First-principles data

r²SCAN on HSE06 geometries run on rock-salt MgO, B at the Mg position next to Sc at the Mg position (BMg–ScMg), charge -1, spin 1/2, about Cs symmetry, nucleus: O with 5 Mg at 1.98 to 2.06 Å, 3.23 Å from the atom with the most spin finished: quadrupole coupling eQVzz/h of ¹⁷O = 1.50 MHz, net spin on the atom (in its Voronoi cell) = 0.020 electrons
HSE06 hybrid DFT run on HfZrO4 (Pc, no. 7), Co at the Hf position (CoHf), polar orthorhombic phase, Hf and Zr in alternate (001) planes, charge -2, spin 3/2, about C1 symmetry, nucleus: O with 1 Hf at 2.09 Å, 2 Zr at 2.11 to 2.19 Å and 1 Co at 2.26 Å, 2.26 Å from the atom with the most spin (remark: the sign means little, as η is near 1) finished: quadrupole coupling eQVzz/h of ¹⁷O = 1.02 MHz, field-gradient asymmetry η = 0.94
r²SCAN on HSE06 geometries run on α-Al2O3 (R-3c, no. 167), Mo at the Al position (MoAl), charge -1, spin 1, about C3 symmetry, nucleus: O with 3 Al at 1.80 to 1.93 Å and 1 Mo at 2.10 Å, 2.1 Å from the atom with the most spin, mean of 3 alike finished: quadrupole coupling eQVzz/h of ¹⁷O = 2.39 MHz, net spin on the atom (in its Voronoi cell) = 0.067 electrons
r²SCAN on HSE06 geometries run on alpha-quartz GeO2, Hf at the Ge position next to Hf at the Ge position (HfGe–HfGe), charge +1, spin 1/2, about C1 symmetry, nucleus: O with 1 Ge at 1.74 Å and 1 Hf at 1.94 Å, 2.54 Å from the atom with the most spin (remark: a lower, rearranged state exists) finished: quadrupole coupling eQVzz/h of ¹⁷O = -4.30 MHz, net spin on the atom (in its Voronoi cell) = 0.126 electrons